We ran DFT (r2SCAN) on the (001) surface of Mo2NiPt (Pmma) (no spin) and found that its E_surf is 2.3 J/m². We ran DFT (r2SCAN) on a (121)-oriented surface of ordered BeGe0.5Si0.5As2 (I-4) and found that its E_surf is 1.0 J/m². When a (0001)-oriented surface of hexagonal InNi2 (P63/mmc) (no spin) is calculated with DFT (PBEsol) (remark: perhaps lowered by a distortion), the E_surf is 1.3 J/m². When a (112)-oriented surface of Be4Ni3Co2Si2 (Immm) is calculated with DFT (r2SCAN), the E_surf is 2.3 J/m². We ran DFT (r2SCAN) on the (001) surface of La2RuVO6 (P21/c) and found that its E_surf is 1.5 J/m². When the (100) surface of LuAgS2 (Pnma) is calculated with DFT (r2SCAN), the E_surf is 0.6 J/m². We ran DFT (r2SCAN) on a (11-20)-oriented surface of Ga2Zn2O5 (R3m) and found that its E_surf is 1.1 J/m². We ran DFT (r2SCAN) on a (110)-oriented surface of L12 PtFe3 and found that its E_surf is 2.1 J/m². When a (221)-oriented surface of Heusler SnTiFe2 (Fm-3m) is calculated with r²SCAN+rVV10, the E_surf is 2.2 J/m². We ran DFT (r2SCAN) on a (221)-oriented surface of B2 AlIr (Pm-3m) and found that its E_surf is 2.4 J/m². We ran DFT (r2SCAN) on a (110)-oriented surface of Heusler TiCo2Ge and found that its E_surf is 2.2 J/m². When a (210)-oriented surface of WTaB2 (P21/m) is calculated with DFT (r2SCAN), the E_surf is 2.6 J/m². We ran DFT (r2SCAN) on a (10-10)-oriented surface of Pb3LiSiSe4Cl3 (P63) and found that its E_surf is 0.2 J/m². We ran r²SCAN+rVV10 on the (100) surface of AgSbTe2 (P4/mmm) (remark: perhaps lowered by a distortion) and found that its E_surf is 0.4 J/m². We ran DFT (r2SCAN) on a (011)-oriented surface of GaTa5Si3 (Pnma) and found that its E_surf is 2.0 J/m². We ran DFT (r2SCAN) on a (010)-oriented surface of ordered PbZr0.2Ti0.8O3 (Cmm2) and found that its E_surf is 1.1 J/m². When the (130) surface of Rb2SrF4 (Pbam) is calculated with r²SCAN+rVV10 (remark: perhaps lowered by a distortion), the E_surf is 0.4 J/m². When a (120)-oriented surface of AlZn2AgO4 (Pmn21) is calculated with DFT (r2SCAN), the E_surf is 0.9 J/m². We ran DFT (r2SCAN) on a (001)-oriented surface of chalcopyrite zinc germanium phosphide (I-42d) and found that its E_surf is 1.0 J/m². We ran DFT (r2SCAN) on a (0001)-oriented surface of Ir6RuLa12 (R-3) and found that its E_surf is 0.7 J/m². When a (01-11)-oriented surface of Ga2Ni2Si (P3m1) (no spin) is calculated with DFT (r2SCAN), the E_surf is 1.2 J/m². When a (212)-oriented surface of Ga2HgTi (P4/mmm) is calculated with DFT (r2SCAN), the E_surf is 0.9 J/m². We ran r²SCAN+rVV10 on a (100)-oriented surface of Zn2GeTe4 (I-42m) and found that its E_surf is 0.5 J/m². When a (010)-oriented surface of Bi2LaSe (Cmcm) is calculated with rev-vdW-DF2, the E_surf is 0.2 J/m².